Simulation summary

Q: What does PBE0-D3(BJ)//ωB97X-D3(BJ) give for gaseous SiMe3(NCO) (name: (isocyanato)trimethylsilane) (remark: not checked against measurements; the ion is at best metastable)?
A: The anion vertical detachment energy is 1.22 eV.